{"compound": "In diffusion within the Σ5 symmetric tilt grain boundary with (310) boundary plane and [001] tilt axis in fcc Cu", "method": "PBEsol", "remark": "the same calculation in r2SCAN missed its lab check", "segregation energy relative to the most stable site in bulk Cu (negative = favourable) [eV]": -1.07}